First-principles data

* BaP2Zn2 (P-3m1), temperature: 300: Boltzmann equation in PET-MAD, on a structure that the potential relaxed and DFT didn't relative coherence contribution to the lattice thermal conductivity at 300 K (BTE, machine-learned potential) 1.51 %, 4ph share of the total scattering rate of heat-carrying phonons at 300 K (phonon BTE with an ML potential) 10.4 %, phonon MFP at 50% of cumulative κ_L at 300 K from the Boltzmann transport equation with an MLIP 40.9 nm, lattice thermal conductivity along the a axis at 300 K from the Boltzmann transport equation with a machine learning interatomic potential 6.75 W/m·K, lattice contribution to the thermal conductivity along b at 300 K (Boltzmann transport, ML interatomic potential) 6.75 W/m·K, κ_L,c(300 K) from MLIP + phonon BTE 6.75 W/m·K
* Ge4OSi4Y (R-3m), temperature: 300: Boltzmann equation in PET-MAD, on a structure that the potential relaxed and DFT didn't relative coherence contribution to the lattice thermal conductivity at 300 K (BTE, machine-learned potential) 2.07 %, 4ph share of the total scattering rate of heat-carrying phonons at 300 K (phonon BTE with an ML potential) 6.9 %, phonon MFP at 50% of cumulative κ_L at 300 K from the Boltzmann transport equation with an MLIP 60.6 nm, lattice thermal conductivity along the a axis at 300 K from the Boltzmann transport equation with a machine learning interatomic potential 22.90 W/m·K, lattice contribution to the thermal conductivity along b at 300 K (Boltzmann transport, ML interatomic potential) 22.90 W/m·K, κ_L,c(300 K) from MLIP + phonon BTE 6.85 W/m·K
* CdHg2S4Zn (I-42m), temperature: 300: Boltzmann equation in PET-MAD, on a structure that the potential relaxed and DFT didn't relative coherence contribution to the lattice thermal conductivity at 300 K (BTE, machine-learned potential) 16.84 %, 4ph share of the total scattering rate of heat-carrying phonons at 300 K (phonon BTE with an ML potential) 37.0 %, phonon MFP at 50% of cumulative κ_L at 300 K from the Boltzmann transport equation with an MLIP 5.6 nm, lattice thermal conductivity along the a axis at 300 K from the Boltzmann transport equation with a machine learning interatomic potential 0.97 W/m·K, lattice contribution to the thermal conductivity along b at 300 K (Boltzmann transport, ML interatomic potential) 0.97 W/m·K, κ_L,c(300 K) from MLIP + phonon BTE 0.61 W/m·K
* CuLiO2 (C2/m), temperature: 300: Boltzmann equation in PET-MAD, on a structure that the potential relaxed and DFT didn't relative coherence contribution to the lattice thermal conductivity at 300 K (BTE, machine-learned potential) 2.52 %, 4ph share of the total scattering rate of heat-carrying phonons at 300 K (phonon BTE with an ML potential) 15.4 %, phonon MFP at 50% of cumulative κ_L at 300 K from the Boltzmann transport equation with an MLIP 12.9 nm, lattice thermal conductivity along the a axis at 300 K from the Boltzmann transport equation with a machine learning interatomic potential 4.38 W/m·K, lattice contribution to the thermal conductivity along b at 300 K (Boltzmann transport, ML interatomic potential) 30.05 W/m·K, κ_L,c(300 K) from MLIP + phonon BTE 4.99 W/m·K
* InKSb4 (C2), temperature: 300: Boltzmann equation in PET-MAD, on a structure that the potential relaxed and DFT didn't relative coherence contribution to the lattice thermal conductivity at 300 K (BTE, machine-learned potential) 8.00 %, 4ph share of the total scattering rate of heat-carrying phonons at 300 K (phonon BTE with an ML potential) 17.0 %, phonon MFP at 50% of cumulative κ_L at 300 K from the Boltzmann transport equation with an MLIP 13.0 nm, lattice thermal conductivity along the a axis at 300 K from the Boltzmann transport equation with a machine learning interatomic potential 1.06 W/m·K, lattice contribution to the thermal conductivity along b at 300 K (Boltzmann transport, ML interatomic potential) 0.62 W/m·K, κ_L,c(300 K) from MLIP + phonon BTE 0.38 W/m·K
* CaV2O5 (Pmmn), temperature: 300: Boltzmann equation in PET-OMat, on a structure that the potential relaxed and DFT didn't relative coherence contribution to the lattice thermal conductivity at 300 K (BTE, machine-learned potential) 7.73 %, 4ph share of the total scattering rate of heat-carrying phonons at 300 K (phonon BTE with an ML potential) 10.8 %, phonon MFP at 50% of cumulative κ_L at 300 K from the Boltzmann transport equation with an MLIP 6.4 nm, lattice thermal conductivity along the a axis at 300 K from the Boltzmann transport equation with a machine learning interatomic potential 4.04 W/m·K, lattice contribution to the thermal conductivity along b at 300 K (Boltzmann transport, ML interatomic potential) 4.99 W/m·K, κ_L,c(300 K) from MLIP + phonon BTE 2.64 W/m·K
* 2H-LiNbSe2 (P63/mmc), temperature: 300: Boltzmann equation in PET-MAD, on a structure that the potential relaxed and DFT didn't relative coherence contribution to the lattice thermal conductivity at 300 K (BTE, machine-learned potential) 1.12 %, 4ph share of the total scattering rate of heat-carrying phonons at 300 K (phonon BTE with an ML potential) 9.4 %, phonon MFP at 50% of cumulative κ_L at 300 K from the Boltzmann transport equation with an MLIP 35.6 nm, lattice thermal conductivity along the a axis at 300 K from the Boltzmann transport equation with a machine learning interatomic potential 14.31 W/m·K, lattice contribution to the thermal conductivity along b at 300 K (Boltzmann transport, ML interatomic potential) 14.31 W/m·K, κ_L,c(300 K) from MLIP + phonon BTE 3.39 W/m·K
* Co2HgO4 (Fd-3m), temperature: 300, grain: 50: Boltzmann equation in PET-MAD, on a structure that the potential relaxed and DFT didn't relative coherence contribution to the lattice thermal conductivity at 300 K (BTE, machine-learned potential) 9.39 %, 4ph share of the total scattering rate of heat-carrying phonons at 300 K (phonon BTE with an ML potential) 4.5 %, phonon MFP at 50% of cumulative κ_L at 300 K from the Boltzmann transport equation with an MLIP 9.4 nm, lattice thermal conductivity along the a axis at 300 K from the Boltzmann transport equation with a machine learning interatomic potential 6.60 W/m·K, lattice contribution to the thermal conductivity along b at 300 K (Boltzmann transport, ML interatomic potential) 6.60 W/m·K, κ_L,c(300 K) from MLIP + phonon BTE 6.60 W/m·K
* Nb3O6Ti (R-3), temperature: 300, grain: 50: Boltzmann equation in PET-MAD, on a structure that the potential relaxed and DFT didn't relative coherence contribution to the lattice thermal conductivity at 300 K (BTE, machine-learned potential) 3.97 %, 4ph share of the total scattering rate of heat-carrying phonons at 300 K (phonon BTE with an ML potential) 4.8 %, phonon MFP at 50% of cumulative κ_L at 300 K from the Boltzmann transport equation with an MLIP 72.5 nm, lattice thermal conductivity along the a axis at 300 K from the Boltzmann transport equation with a machine learning interatomic potential 7.16 W/m·K, lattice contribution to the thermal conductivity along b at 300 K (Boltzmann transport, ML interatomic potential) 7.16 W/m·K, κ_L,c(300 K) from MLIP + phonon BTE 8.84 W/m·K
* SrCdSi (F-43m), temperature: 300: Boltzmann equation in PET-MAD, on a structure that the potential relaxed and DFT didn't relative coherence contribution to the lattice thermal conductivity at 300 K (BTE, machine-learned potential) 6.85 %, 4ph share of the total scattering rate of heat-carrying phonons at 300 K (phonon BTE with an ML potential) 22.6 %, phonon MFP at 50% of cumulative κ_L at 300 K from the Boltzmann transport equation with an MLIP 7.4 nm, lattice thermal conductivity along the a axis at 300 K from the Boltzmann transport equation with a machine learning interatomic potential 1.67 W/m·K, lattice contribution to the thermal conductivity along b at 300 K (Boltzmann transport, ML interatomic potential) 1.67 W/m·K, κ_L,c(300 K) from MLIP + phonon BTE 1.67 W/m·K
* Al2O8Si2Sn (C2/c), temperature: 300: Boltzmann equation in PET-MAD, on a structure that the potential relaxed and DFT didn't relative coherence contribution to the lattice thermal conductivity at 300 K (BTE, machine-learned potential) 27.26 %, 4ph share of the total scattering rate of heat-carrying phonons at 300 K (phonon BTE with an ML potential) 12.7 %, phonon MFP at 50% of cumulative κ_L at 300 K from the Boltzmann transport equation with an MLIP 12.6 nm, lattice thermal conductivity along the a axis at 300 K from the Boltzmann transport equation with a machine learning interatomic potential 2.19 W/m·K, lattice contribution to the thermal conductivity along b at 300 K (Boltzmann transport, ML interatomic potential) 2.04 W/m·K, κ_L,c(300 K) from MLIP + phonon BTE 2.57 W/m·K
* BeTe2Zn (I-42d), temperature: 300: Boltzmann equation in PET-MAD, on a structure that the potential relaxed and DFT didn't relative coherence contribution to the lattice thermal conductivity at 300 K (BTE, machine-learned potential) 0.77 %, 4ph share of the total scattering rate of heat-carrying phonons at 300 K (phonon BTE with an ML potential) 9.1 %, phonon MFP at 50% of cumulative κ_L at 300 K from the Boltzmann transport equation with an MLIP 290.3 nm, lattice thermal conductivity along the a axis at 300 K from the Boltzmann transport equation with a machine learning interatomic potential 18.03 W/m·K, lattice contribution to the thermal conductivity along b at 300 K (Boltzmann transport, ML interatomic potential) 18.03 W/m·K, κ_L,c(300 K) from MLIP + phonon BTE 16.19 W/m·K
* Sm2O2Te (I4/mmm), temperature: 300: Boltzmann equation in PET-OMat, on a structure that the potential relaxed and DFT didn't relative coherence contribution to the lattice thermal conductivity at 300 K (BTE, machine-learned potential) 1.25 %, 4ph share of the total scattering rate of heat-carrying phonons at 300 K (phonon BTE with an ML potential) 10.9 %, phonon MFP at 50% of cumulative κ_L at 300 K from the Boltzmann transport equation with an MLIP 22.1 nm, lattice thermal conductivity along the a axis at 300 K from the Boltzmann transport equation with a machine learning interatomic potential 11.68 W/m·K, lattice contribution to the thermal conductivity along b at 300 K (Boltzmann transport, ML interatomic potential) 11.68 W/m·K, κ_L,c(300 K) from MLIP + phonon BTE 3.31 W/m·K
* MgZnPtO4 (Imma), temperature: 300: Boltzmann equation in PET-MAD, on a structure that the potential relaxed and DFT didn't relative coherence contribution to the lattice thermal conductivity at 300 K (BTE, machine-learned potential) 1.03 %, 4ph share of the total scattering rate of heat-carrying phonons at 300 K (phonon BTE with an ML potential) 7.4 %, phonon MFP at 50% of cumulative κ_L at 300 K from the Boltzmann transport equation with an MLIP 139.5 nm, lattice thermal conductivity along the a axis at 300 K from the Boltzmann transport equation with a machine learning interatomic potential 20.98 W/m·K, lattice contribution to the thermal conductivity along b at 300 K (Boltzmann transport, ML interatomic potential) 37.11 W/m·K, κ_L,c(300 K) from MLIP + phonon BTE 23.94 W/m·K
* CsInSb3P (Pnma), temperature: 300: Boltzmann equation in PET-MAD, on a structure that the potential relaxed and DFT didn't relative coherence contribution to the lattice thermal conductivity at 300 K (BTE, machine-learned potential) 5.84 %, 4ph share of the total scattering rate of heat-carrying phonons at 300 K (phonon BTE with an ML potential) 14.1 %, phonon MFP at 50% of cumulative κ_L at 300 K from the Boltzmann transport equation with an MLIP 14.3 nm, lattice thermal conductivity along the a axis at 300 K from the Boltzmann transport equation with a machine learning interatomic potential 0.65 W/m·K, lattice contribution to the thermal conductivity along b at 300 K (Boltzmann transport, ML interatomic potential) 2.74 W/m·K, κ_L,c(300 K) from MLIP + phonon BTE 0.61 W/m·K
* CuKMo2O4 (P-3m1), temperature: 300: Boltzmann equation in PET-OMat, on a structure that the potential relaxed and DFT didn't relative coherence contribution to the lattice thermal conductivity at 300 K (BTE, machine-learned potential) 0.97 %, 4ph share of the total scattering rate of heat-carrying phonons at 300 K (phonon BTE with an ML potential) 7.5 %, phonon MFP at 50% of cumulative κ_L at 300 K from the Boltzmann transport equation with an MLIP 35.5 nm, lattice thermal conductivity along the a axis at 300 K from the Boltzmann transport equation with a machine learning interatomic potential 20.78 W/m·K, lattice contribution to the thermal conductivity along b at 300 K (Boltzmann transport, ML interatomic potential) 20.78 W/m·K, κ_L,c(300 K) from MLIP + phonon BTE 7.26 W/m·K
* Be7SiN6 (Cm), temperature: 300: Boltzmann equation in PET-MAD, on a structure that the potential relaxed and DFT didn't relative coherence contribution to the lattice thermal conductivity at 300 K (BTE, machine-learned potential) 2.89 %, 4ph share of the total scattering rate of heat-carrying phonons at 300 K (phonon BTE with an ML potential) 5.9 %, phonon MFP at 50% of cumulative κ_L at 300 K from the Boltzmann transport equation with an MLIP 43.6 nm, lattice thermal conductivity along the a axis at 300 K from the Boltzmann transport equation with a machine learning interatomic potential 21.69 W/m·K, lattice contribution to the thermal conductivity along b at 300 K (Boltzmann transport, ML interatomic potential) 23.81 W/m·K, κ_L,c(300 K) from MLIP + phonon BTE 18.04 W/m·K
* HfN5TaZn3 (P21), temperature: 300: Boltzmann equation in PET-MAD, on a structure that the potential relaxed and DFT didn't relative coherence contribution to the lattice thermal conductivity at 300 K (BTE, machine-learned potential) 1.09 %, 4ph share of the total scattering rate of heat-carrying phonons at 300 K (phonon BTE with an ML potential) 5.2 %, phonon MFP at 50% of cumulative κ_L at 300 K from the Boltzmann transport equation with an MLIP 129.1 nm, lattice thermal conductivity along the a axis at 300 K from the Boltzmann transport equation with a machine learning interatomic potential 19.96 W/m·K, lattice contribution to the thermal conductivity along b at 300 K (Boltzmann transport, ML interatomic potential) 18.90 W/m·K, κ_L,c(300 K) from MLIP + phonon BTE 16.59 W/m·K
* pyrite-type CdS2 (Pa-3), temperature: 300: Boltzmann equation in PET-MAD, on a structure that the potential relaxed and DFT didn't relative coherence contribution to the lattice thermal conductivity at 300 K (BTE, machine-learned potential) 5.76 %, 4ph share of the total scattering rate of heat-carrying phonons at 300 K (phonon BTE with an ML potential) 8.2 %, phonon MFP at 50% of cumulative κ_L at 300 K from the Boltzmann transport equation with an MLIP 57.0 nm, lattice thermal conductivity along the a axis at 300 K from the Boltzmann transport equation with a machine learning interatomic potential 2.97 W/m·K, lattice contribution to the thermal conductivity along b at 300 K (Boltzmann transport, ML interatomic potential) 2.97 W/m·K, κ_L,c(300 K) from MLIP + phonon BTE 2.97 W/m·K
* Ge8O2Sr (P-3m1), temperature: 300: Boltzmann equation in PET-MAD, on a structure that the potential relaxed and DFT didn't relative coherence contribution to the lattice thermal conductivity at 300 K (BTE, machine-learned potential) 1.24 %, 4ph share of the total scattering rate of heat-carrying phonons at 300 K (phonon BTE with an ML potential) 7.7 %, phonon MFP at 50% of cumulative κ_L at 300 K from the Boltzmann transport equation with an MLIP 88.1 nm, lattice thermal conductivity along the a axis at 300 K from the Boltzmann transport equation with a machine learning interatomic potential 17.12 W/m·K, lattice contribution to the thermal conductivity along b at 300 K (Boltzmann transport, ML interatomic potential) 17.12 W/m·K, κ_L,c(300 K) from MLIP + phonon BTE 14.36 W/m·K
* Ag2MgSiTe4 (I-4), temperature: 300: Boltzmann equation in PET-MAD, on a structure that the potential relaxed and DFT didn't relative coherence contribution to the lattice thermal conductivity at 300 K (BTE, machine-learned potential) 5.59 %, 4ph share of the total scattering rate of heat-carrying phonons at 300 K (phonon BTE with an ML potential) 18.3 %, phonon MFP at 50% of cumulative κ_L at 300 K from the Boltzmann transport equation with an MLIP 54.7 nm, lattice thermal conductivity along the a axis at 300 K from the Boltzmann transport equation with a machine learning interatomic potential 1.33 W/m·K, lattice contribution to the thermal conductivity along b at 300 K (Boltzmann transport, ML interatomic potential) 1.33 W/m·K, κ_L,c(300 K) from MLIP + phonon BTE 1.42 W/m·K
* IrPS (P213), temperature: 300: Boltzmann equation in PET-MAD, on a structure that the potential relaxed and DFT didn't relative coherence contribution to the lattice thermal conductivity at 300 K (BTE, machine-learned potential) 0.12 %, 4ph share of the total scattering rate of heat-carrying phonons at 300 K (phonon BTE with an ML potential) 3.6 %, phonon MFP at 50% of cumulative κ_L at 300 K from the Boltzmann transport equation with an MLIP 333.5 nm, lattice thermal conductivity along the a axis at 300 K from the Boltzmann transport equation with a machine learning interatomic potential 53.28 W/m·K, lattice contribution to the thermal conductivity along b at 300 K (Boltzmann transport, ML interatomic potential) 53.28 W/m·K, κ_L,c(300 K) from MLIP + phonon BTE 53.28 W/m·K
* TlCdAsSe3 (Pmn21), temperature: 300: Boltzmann equation in PET-MAD, on a structure that the potential relaxed and DFT didn't relative coherence contribution to the lattice thermal conductivity at 300 K (BTE, machine-learned potential) 48.77 %, 4ph share of the total scattering rate of heat-carrying phonons at 300 K (phonon BTE with an ML potential) 18.4 %, phonon MFP at 50% of cumulative κ_L at 300 K from the Boltzmann transport equation with an MLIP 8.1 nm, lattice thermal conductivity along the a axis at 300 K from the Boltzmann transport equation with a machine learning interatomic potential 0.29 W/m·K, lattice contribution to the thermal conductivity along b at 300 K (Boltzmann transport, ML interatomic potential) 0.22 W/m·K, κ_L,c(300 K) from MLIP + phonon BTE 0.29 W/m·K
* Mg4O5V (P-3m1), temperature: 300: Boltzmann equation in PET-OMat, on a structure that the potential relaxed and DFT didn't relative coherence contribution to the lattice thermal conductivity at 300 K (BTE, machine-learned potential) 3.62 %, 4ph share of the total scattering rate of heat-carrying phonons at 300 K (phonon BTE with an ML potential) 8.3 %, phonon MFP at 50% of cumulative κ_L at 300 K from the Boltzmann transport equation with an MLIP 16.8 nm, lattice thermal conductivity along the a axis at 300 K from the Boltzmann transport equation with a machine learning interatomic potential 20.45 W/m·K, lattice contribution to the thermal conductivity along b at 300 K (Boltzmann transport, ML interatomic potential) 20.45 W/m·K, κ_L,c(300 K) from MLIP + phonon BTE 13.61 W/m·K
* AsInNaSb3 (Pnma), temperature: 300: Boltzmann equation in PET-MAD, on a structure that the potential relaxed and DFT didn't relative coherence contribution to the lattice thermal conductivity at 300 K (BTE, machine-learned potential) 10.34 %, 4ph share of the total scattering rate of heat-carrying phonons at 300 K (phonon BTE with an ML potential) 15.5 %, phonon MFP at 50% of cumulative κ_L at 300 K from the Boltzmann transport equation with an MLIP 11.3 nm, lattice thermal conductivity along the a axis at 300 K from the Boltzmann transport equation with a machine learning interatomic potential 0.51 W/m·K, lattice contribution to the thermal conductivity along b at 300 K (Boltzmann transport, ML interatomic potential) 1.78 W/m·K, κ_L,c(300 K) from MLIP + phonon BTE 0.61 W/m·K
* Y4Rh3PtBiTe3 (R3m), temperature: 300: Boltzmann equation in PET-MAD, on a structure that the potential relaxed and DFT didn't relative coherence contribution to the lattice thermal conductivity at 300 K (BTE, machine-learned potential) 9.61 %, 4ph share of the total scattering rate of heat-carrying phonons at 300 K (phonon BTE with an ML potential) 7.8 %, phonon MFP at 50% of cumulative κ_L at 300 K from the Boltzmann transport equation with an MLIP 23.9 nm, lattice thermal conductivity along the a axis at 300 K from the Boltzmann transport equation with a machine learning interatomic potential 1.59 W/m·K, lattice contribution to the thermal conductivity along b at 300 K (Boltzmann transport, ML interatomic potential) 1.59 W/m·K, κ_L,c(300 K) from MLIP + phonon BTE 1.91 W/m·K
* InSb (F-43m), temperature: 300: Boltzmann equation in PET-MAD, on a structure that the potential relaxed and DFT didn't relative coherence contribution to the lattice thermal conductivity at 300 K (BTE, machine-learned potential) 1.15 %, 4ph share of the total scattering rate of heat-carrying phonons at 300 K (phonon BTE with an ML potential) 19.7 %, phonon MFP at 50% of cumulative κ_L at 300 K from the Boltzmann transport equation with an MLIP 316.8 nm, lattice thermal conductivity along the a axis at 300 K from the Boltzmann transport equation with a machine learning interatomic potential 16.64 W/m·K, lattice contribution to the thermal conductivity along b at 300 K (Boltzmann transport, ML interatomic potential) 16.64 W/m·K, κ_L,c(300 K) from MLIP + phonon BTE 16.64 W/m·K; vs measured: thermal conductivity 0.166 W/(cm K) (298 K), thermal conductivity 0.165 W/(cm K) (298 K)
* CsNa3Ga4Sb16 (Pm), temperature: 300: Boltzmann equation in PET-MAD, on a structure that the potential relaxed and DFT didn't relative coherence contribution to the lattice thermal conductivity at 300 K (BTE, machine-learned potential) 26.27 %, 4ph share of the total scattering rate of heat-carrying phonons at 300 K (phonon BTE with an ML potential) 21.6 %, phonon MFP at 50% of cumulative κ_L at 300 K from the Boltzmann transport equation with an MLIP 6.0 nm, lattice thermal conductivity along the a axis at 300 K from the Boltzmann transport equation with a machine learning interatomic potential 0.28 W/m·K, lattice contribution to the thermal conductivity along b at 300 K (Boltzmann transport, ML interatomic potential) 0.85 W/m·K, κ_L,c(300 K) from MLIP + phonon BTE 0.28 W/m·K
* BiLaO3ThZn (P4/nmm), temperature: 300: Boltzmann equation in PET-MAD, on a structure that the potential relaxed and DFT didn't relative coherence contribution to the lattice thermal conductivity at 300 K (BTE, machine-learned potential) 8.44 %, 4ph share of the total scattering rate of heat-carrying phonons at 300 K (phonon BTE with an ML potential) 7.2 %, phonon MFP at 50% of cumulative κ_L at 300 K from the Boltzmann transport equation with an MLIP 4.6 nm, lattice thermal conductivity along the a axis at 300 K from the Boltzmann transport equation with a machine learning interatomic potential 3.26 W/m·K, lattice contribution to the thermal conductivity along b at 300 K (Boltzmann transport, ML interatomic potential) 3.26 W/m·K, κ_L,c(300 K) from MLIP + phonon BTE 0.86 W/m·K
* O8W3Zn2 (P213), temperature: 300, grain: 50: Boltzmann equation in PET-MAD, on a structure that the potential relaxed and DFT didn't relative coherence contribution to the lattice thermal conductivity at 300 K (BTE, machine-learned potential) 4.17 %, 4ph share of the total scattering rate of heat-carrying phonons at 300 K (phonon BTE with an ML potential) 5.6 %, phonon MFP at 50% of cumulative κ_L at 300 K from the Boltzmann transport equation with an MLIP 131.1 nm, lattice thermal conductivity along the a axis at 300 K from the Boltzmann transport equation with a machine learning interatomic potential 7.12 W/m·K, lattice contribution to the thermal conductivity along b at 300 K (Boltzmann transport, ML interatomic potential) 7.12 W/m·K, κ_L,c(300 K) from MLIP + phonon BTE 7.12 W/m·K
* BaKSb (P63/mmc), temperature: 300: Boltzmann equation in PET-MAD, on a structure that the potential relaxed and DFT didn't relative coherence contribution to the lattice thermal conductivity at 300 K (BTE, machine-learned potential) 12.00 %, 4ph share of the total scattering rate of heat-carrying phonons at 300 K (phonon BTE with an ML potential) 13.0 %, phonon MFP at 50% of cumulative κ_L at 300 K from the Boltzmann transport equation with an MLIP 7.8 nm, lattice thermal conductivity along the a axis at 300 K from the Boltzmann transport equation with a machine learning interatomic potential 1.08 W/m·K, lattice contribution to the thermal conductivity along b at 300 K (Boltzmann transport, ML interatomic potential) 0.93 W/m·K, κ_L,c(300 K) from MLIP + phonon BTE 0.92 W/m·K
* BeCo2O4 (Fd-3m), temperature: 300: Boltzmann equation in PET-MAD, on a structure that the potential relaxed and DFT didn't relative coherence contribution to the lattice thermal conductivity at 300 K (BTE, machine-learned potential) 0.86 %, 4ph share of the total scattering rate of heat-carrying phonons at 300 K (phonon BTE with an ML potential) 2.1 %, phonon MFP at 50% of cumulative κ_L at 300 K from the Boltzmann transport equation with an MLIP 104.0 nm, lattice thermal conductivity along the a axis at 300 K from the Boltzmann transport equation with a machine learning interatomic potential 68.76 W/m·K, lattice contribution to the thermal conductivity along b at 300 K (Boltzmann transport, ML interatomic potential) 68.76 W/m·K, κ_L,c(300 K) from MLIP + phonon BTE 68.76 W/m·K